Simulation summary

According to r²SCAN+rVV10, the reaction SbH* → Sb* + H* (decomposition of an adsorbed fragment; the group's H moves to a surface Ge atom that is bonded to its site) bridging neighbouring atoms of two dimers in one row (Ge and Ge) on 2×1-reconstructed Si(001) surface with its top layer of Ge, otherwise clean (2.36 nm² cell) (remark: not checked against measurements) has a reaction energy (to the product, at the best site found) of -0.84 eV.
At the HSE06-D3(BJ)//r²SCAN+rVV10 level, the reaction Cl* + H* → HCl(g) (recombinative desorption) at two neighbouring top atoms (Ge-Cl and Sn-H) on otherwise H-passivated Ge(111) surface (1.25 nm² cell) (remark: not checked against measurements; its electronic state is in doubt) shows a pre-desorption reaction energy (to adsorbed products) of 1.98 eV and an energy needed to release the adsorbed product into the gas phase of 0.03 eV.
At the optB88-vdW//rev-vdW-DF2 level, the reaction Al(CH3CH(CH2)CH3)(dmap)* → Al(CH3CH(CH2)CH3)* + dmap* on Al-terminated Ni2Al3(10-11) (dmap: 1-dimethylamino-2-propoxide) (remark: this method puts whole depositions too far uphill) shows a reaction energy for separately adsorbed reactants and products of -0.13 eV.
At the r²SCAN+rVV10//rev-vdW-DF2 level, the reaction N2O* → NO* + N* on Rh(111) precovered with 9.9 CO per nm² (1.01 nm² cell) (remark: not checked against measurements; the slab's lower magnetic state isn't used) shows a reaction energy for separately adsorbed reactants and products of -0.85 eV.
According to RPBE//r²SCAN+rVV10, the reaction CoCp2 → Co(C5H5)* + C5H5* (dissociative adsorption) on bare Ru(0001) surface (1.01 nm² cell) (remark: not checked against measurements; its electronic state is in doubt) has a reaction energy ΔE, separated reactants → product of -1.64 eV.
At the RPBE//rev-vdW-DF2 level, the reaction Ir(cyclo[CCH2CH2CHCHCH2CH2CH])(MeCp)* → Ir(MeCp)* + cyclo[CCH2CH2CHCHCH2CH2CH]* on Ir(100) (remark: this method puts whole depositions too far uphill; an adsorbate's ring lies on the surface, and has nearly left its metal) shows a reaction energy for separately adsorbed reactants and products of -0.82 eV.
According to ωB97M-V//r²SCAN+rVV10, the ligand transfer F* + CH3COCl → Cl* + CH3COF, which hands Cl to a top Zn atom (originally bonded to 4 F and 1 O) on F-terminated wurtzite ZnO(10-10) with 11.9 F/nm² (1.34 nm² cell) (remark: not checked against measurements; the surface is metastable, as it has a lower form) has an E_rxn, isolated reactants to isolated products of -0.76 eV, a ΔE_rxn (separated reactants → adsorbed products, before desorption) of -1.16 eV and an energy of the desorbed gaseous product relative to its adsorbed state of 0.41 eV.
According to r²SCAN+rVV10, the reaction Ga-O-H* + Ti(OMe)4 → Ga-O-Ti(OMe)3* + MeOH (next cycle's ligand exchange; following O-H* + GaMe3 → O-GaMe2* + CH4 and then O-GaMe2* + H2O → O-GaMe(OH)* + CH4 and then O-GaMe(OH)* + H2O → O-Ga(OH)2* + CH4; the grafted Ga is bonded to one O and one OH of the surface) on hydroxylated α-cristobalite SiO2(101) (single silanols, 4.9 OH/nm²) (1.63 nm² cell) (remark: not checked against measurements; the reference surface relaxed to a lower form; the starting fragment isn't quite the equation's) has an E(separated products) − E(separated reactants) of -0.10 eV, a ΔE_rxn (separated reactants → separated products, best site found) of -0.58 eV, an energy of the adsorbed products relative to the separated reactants, prior to desorption of -1.38 eV and an energy change on desorption of the product molecule (adsorbed → gas) of 1.28 eV.
According to PBE0-D3(BJ) on r²SCAN+rVV10 geometries, the reaction Ge-Se + HF → Ge-F + H-Se of one molecule with one Ge-Se bond in amorphous-phase GeSe (lowest found in a search over such bonds) (remark: the same calculation in r2SCAN+rVV10 missed its lab check on reaction energies; a learned potential made the glass) has an energy of the product minus that of the free molecule plus the empty glass of -0.08 eV.
According to r²SCAN+rVV10//rev-vdW-DF2, the reaction Al(C2H5)2(acac)* → Al(C2H5)2* + acac* on Al/Cu-terminated η2-CuAl(001) (axes b < c < a) (acac: acetylacetonate) (remark: this method puts whole depositions too far uphill) has a reaction energy for separately adsorbed reactants and products of 0.85 eV.
According to PBE0-D3(BJ) on r²SCAN+rVV10 geometries, the reaction Hf-O + NH3 → Hf-NH2 + H-O of one molecule with one Hf-O bond in amorphous-phase HfAl2O5 (at one 1.96 Å bond picked for a low product, with the attacked Hf bonded to 6 O, and the leaving O to 2 Hf at an angle of 139° to the bond) (remark: the same calculation in r2SCAN+rVV10 missed its lab check on reaction energies; a learned potential made the glass; other bonds change too; the search is unsure in glasses with a metal) has an energy of the product minus that of the free molecule plus the empty glass of -0.58 eV.
At the HSE06-D3(BJ)//r²SCAN+rVV10 level, the etch step *OH + *OH → *O + H2O(g) (H2O forming from OH and a neighbouring OH; once the site has reacted with 2 HF) on bixbyite-structured In2O3 (111) surface without adsorbates (1.78 nm² cell) (remark: not checked against measurements; the initial surface may have a lower form; the product is barely a minimum) shows a reaction energy to the pre-desorption adsorbed state of 1.48 eV.